First-principles data

- CuZnSe2 in R3m, +2% biaxial strain in the (0001) plane, other dimensions held: r2SCAN mean distance to the nearest neighbour 2.429 Å, shortest distance from Cu to its first shell of neighbours 2.411 Å, longest distance from Cu to its first shell of neighbours 2.437 Å
- CrMoO₆ in P4/mmm, constrained to the WMoO₆ lattice: PBE mean distance to the nearest neighbour 1.889 Å, mean distance from the Cr site to its 6 nearest neighbours 1.887 Å